Calculated properties

LAK run on monoclinic Bi2ClS4Y (C2/m, monoclinic) finished: electron effective mass = 0.31 electron masses
PBEsol run on B3 BeTe, +2.4% uniaxial strain along [110], other dimensions held finished: electron effective mass = 0.35 electron masses
r²SCAN+D3(BJ) run on ZrS2 (P63mc), +0.5% biaxial strain in the (0001) plane finished: electron effective mass = 0.73 electron masses
LDA run on tetragonal S4Sr3Zn (P4/mmm, tetragonal) finished: electron effective mass = 0.25 electron masses